DFT results

Calculations on La2Ir2Al2Ga (space group C2/m) with r²SCAN yield a density of states within about 0.4 eV of the Fermi level of 0.565 states/eV per atom, a shear modulus (Hill average) of 42.90 GPa, a Young's modulus (Hill average) of 113.1 GPa, an energy of mixing from La2Ir2Al3 and La2Ir2Ga3 in the C2/m structure of 4.647 meV/atom, a Poisson's ratio (Hill average) of 0.319 and a longitudinal speed of sound in a polycrystal of 4.247 km/s.

With r²SCAN, we obtain for TaVSi (tantalum vanadium silicide) (space group P4/nmm) a density of states within about 0.4 eV of the Fermi level of 0.517 states/eV per atom.

Calculations on a neutral missing tungsten atom (VW) (next to 4 Ta, 3 Ti and 1 W) in TiTaW₂ intermetallic (space group P3̄m1) (cell size N_atoms = 36) with GGA-PBEsol yield a density of states within about 0.4 eV of the Fermi level of 1.048 states/eV per atom.

With r²SCAN, we obtain for a neutral missing molybdenum atom (VMo) (site 2 of 2) in Mo₂Ir₃Rh₃ intermetallic (space group P6̄m2) (cell size N_atoms = 24) a density of states within about 0.4 eV of the Fermi level of 0.672 states/eV per atom.